First-principles data

Compound & Space group & Functional & Volume-normalised absorption cross-section of a small spherical particle in water over 400–700 nm [μm²/μm³] & Volume-normalised absorption cross-section of a small spherical particle in water over 700–1350 nm [μm²/μm³] \\
\hline
Er2Al3Si2 & C2/m & r²SCAN & 10 & 4.2 \\